Crystal	Symmetry	Case	Method	Remark	Result
Hf$_2$Si$_2$O$_5$N$_2$ (amorphous)	-	reaction Si-O + H2O → Si-OH + H-O of one molecule with one Si-O bond, at one 1.59 Å bond picked as typical, with the attacked Si bonded to 4 O, and the leaving O to 1 Si and 1 Hf at an angle of 129° to the bond, with the molecule beside it, before it reacts	r2SCAN+rVV10	a learned potential made the glass; other bonds change too	attacked-Si Bader charge 3.23 e; Bader charge of the leaving oxygen -1.49 e; Bader effective charge of the O atom originating from the molecule -1.31 e; Bader charge on the transferred H atom 0.63 e
amorphous HfO2 with 6.7 OH per nm²	-	AsH3 adsorbed, 1.19 nm² cell	transition-state theory on HSE06-D3(BJ)//r2SCAN+rVV10	not checked against measurements; one patch of a glass that a learned potential made	Arrhenius activation energy of molecular desorption at 250 °C 0.57 eV; base-10 logarithm of the rate constant for desorption of the intact molecule in s⁻¹ at 150 °C 7.9; base-10 logarithm of the rate constant for desorption of the intact molecule in s⁻¹ at 250 °C 9.3; base-10 logarithm of the rate constant for desorption of the intact molecule in s⁻¹ at 350 °C 10.1; base-10 logarithm of the rate constant for desorption of the intact molecule in s⁻¹ at 450 °C 10.7
clean Cu(100)	-	ordered monolayer of the phosphonic acid C8H19O3P (R-PO(OH)2 → RPO3H* + ½ H2, R = octyl), 3.94 molecules per nm², 1 per cell	r2SCAN+rVV10 on rev-vdW-DF2 geometries	this kind of calculation missed its lab check; such changes were mostly too negative	work function shift ΔΦ on coating -1.46 eV
amorphous In-Ga-Zn oxide (In:Ga:Zn = 4:1:1)	-	random atom, defect-free	LAK ΔSCF on r2SCAN geometries	not checked against measurements; a learned potential made the glass	avg. ΔBE(O 1s) (32 sites, vs. mean O BE of the defect-free film) 0.02 eV; lowest of 32 site-resolved oxygen 1s binding-energy shifts, with the oxygen mean in the defect-free film taken as zero -0.47 eV; highest of 32 site-resolved oxygen 1s binding-energy shifts, with the oxygen mean in the defect-free film taken as zero 0.89 eV; 1σ scatter in ΔE$_B$(O 1s) over 32 sites 0.33 eV; O 1s core-level shift (CLS) from the mean O 1s binding energy of the defect-free film, averaged over the 7 sites with 2 In and 1 Ga nearest neighbours 0.01 eV; O 1s BE shift vs. the defect-free film's O mean (average of the 3 sites with 2 In, 1 Ga, and 1 Zn nearest neighbors) 0.34 eV
clean Ru(0001)	-	band of the symmetric C-H stretch of CH3 bonded to C (one mode per cell) at the reacting site after the step EtSH → SEt* + H* (EtSH dissociates at a bond to H), 1.0 nm² cell	GGA-PBEsol	not checked against measurements; the product may have lower forms	infrared intensity per cell for polarization perpendicular to the surface 3.6 km/mol
α-Al2O3	R-3c	interstitial O, net spin 0 μB at charge 0 and 1 μB at charge -1	r2SCAN + one-dimensional multiphonon theory with HSE06 coupling	one charge is never the lowest (negative U); other routes probably dominate; such values missed their lab check badly, and real capture can be far faster	direct nonradiative multiphonon hole capture cross section at T = 300 K, initial charge state -1 2.1e-17 cm²
non-crystalline In–Ga–Zn oxide with [In]:[Ga]:[Zn] = 1:1:2	-	O atom (bonded to 1 In, 1 Ga and 1 Zn; 2.80 Å from the defect) at an O vacancy (charge 0; the missing O was bonded to 1 Ga and 3 Zn; nearest metals Ga at 1.4 Å, Zn at 1.7 Å, Zn at 2.0 Å, Zn at 2.2 Å and In at 2.9 Å)	r²SCAN	such values missed their lab check; a learned potential made the glass	¹⁷O quadrupolar coupling constant C_Q 4.76 MHz; η$_Q$ 0.55
isolated slab with 2 metal-atom layers built from bulk P42/nmc Hf$_{0.5}$Zr$_{0.5}$O$_2$ in the (101) orientation	-	indexed on a 3.6 × 3.6 × 5.2 Å cell, Hf and Zr in alternate planes, with 4 × (O replaced by 2 F) on each face per 45 Å² cell	r2SCAN+rVV10	not checked against measurements; the film left that phase as it relaxed, and what it became depends on the search; the phase may yet survive in DFT	layer-averaged cation Bader charge (cation layer 1 from the surface, mean of top and bottom) 2.74 e
α-quartz SiO2(0001) with 9.7 geminal silanols per nm², after adsorbing 0.7 HF per nm²	-	1.44 nm² cell	r2SCAN+rVV10	from a provisional projection	average H–O ICOHP of added H bonded to 1 O -9.14 eV; average H–O ICOBI of added H atoms coordinated to 1 O 0.82
clean Mo(110)	-	reaction Mo(MeCp)(CO)2(NO) → Mo(MeCp)(CO)2* + NO* (Mo(MeCp)(CO)2(NO) = dicarbonyl(methylcyclopentadienyl)(nitrosyl)molybdenum), 1.12 nm² cell	optB88-vdW//r2SCAN+rVV10	not checked against measurements	energy of the adsorbed products relative to the separated reactants, with surface annealing -4.68 eV
OH neutral loss (Mn(OH)(CO)3⁻ → Mn(CO)3⁻, gas phase)	-	-	ωB97M-V//ωB97X-D3(BJ)	not checked against measurements; the double hybrid and the other functionals disagree; a ground state's spin is unsure; spin-contaminated	ΔE of dissociation at 0 K 4.42 eV
amorphous In-Ga-Zn oxide (In:Ga:Zn = 2:1:1)	-	O atom (bonded to 2 In and 1 Ga; 2.61 Å from the defect) at an O vacancy (charge +2; the missing O was bonded to 2 In and 2 Zn; nearest metals Zn at 1.8 Å, Zn at 2.1 Å, In at 2.3 Å, In at 2.7 Å and Ga at 3.3 Å)	r²SCAN	not checked against measurements; a learned potential made the glass; includes a lasting rearrangement of the glass; without the cell's charged background, about 0.2 eV higher per unit of positive charge; with the core hole its sign may differ	initial-state oxygen 1s core-electron binding energy minus its mean value in the film without defects 0.18 eV; initial-state O 1s core-level binding energy shift relative to the same atom in the defect-free structure 0.18 eV